Computed values

At the DFT-LDA level, MgO (Fm-3m) (+2.4% biaxial strain in the (001) plane) shows an electron effective mass of 0.34 mₑ.
According to r2SCAN meta-GGA, AlGaInAs₃ (P3m1) has an electron effective mass of 0.04 mₑ.
According to PBE+D3(BJ), MoWSe₂Te₂ (P6̄m2) has an electron effective mass of 0.69 mₑ.
At the r2SCAN meta-GGA level, AuScF4 (R-3m) shows an electron effective mass of 0.68 mₑ.
Experiment gives unstrained TiO2 (anatase, I41/amd) an electron mass of 1 m_e (single crystal). At the GFN1-xTB (tight binding) level, rutile titanium dioxide (applied [001]–[100] shear of +3%) shows an electron effective mass of 1.15 mₑ.
At the DFT (PBEsol) level, zinc tetraphosphide (P4₁2₁2) (+2.4% strain along the [100] axis, no transverse cell relaxation) (remark: doubtful) shows an electron effective mass of 0.55 mₑ.
According to DFT (PBEsol), Cs2ClBr (P4/mmm) (-3% biaxial strain in the (001) plane) has an electron effective mass of 0.45 mₑ.
According to DFT-LDA, Zr₂PbSrO₆ (Pmm2) (remark: doubtful) has an electron effective mass of 0.67 mₑ.
At the WC level, Al₂LiNaO₄ (Pc) (biaxially strained by +1% in the (100) plane) shows an electron effective mass of 0.44 mₑ.
At the r2SCAN meta-GGA level, MnCdSe₂ (Pm) (biaxially strained by +1% in the (100) plane) shows an electron effective mass of 0.17 mₑ.
At the DFT (PBEsol) level, Zn₅HgSe₆ (Pm) (biaxially strained by +1% in the (001) plane) shows an electron effective mass of 0.06 mₑ.
According to DFT (PBEsol), ZnCdSiO₄ (Imma) has an electron effective mass of 0.24 mₑ.
In experiments on unstrained SnO2 (P42/mnm), the electron mass is 0.3 m_e (density-of-states). According to DFT-LDA, rutile SnO2 (P42/mnm) (+1.5% biaxial strain in the (110) plane, other dimensions held) has an electron effective mass of 0.16 mₑ.
At the GLLB-SC level, Zr₂GeSiO₈ (I4̄) (biaxially strained by +2% in the (100) plane) shows an electron effective mass of 1.41 mₑ.
At the r2SCAN+rVV10 level, GeSiC2 (P-4m2) shows an electron effective mass of 0.30 mₑ.
According to MS2, MnMg₄O₅ (R3̄m) has an electron effective mass of 1.45 mₑ.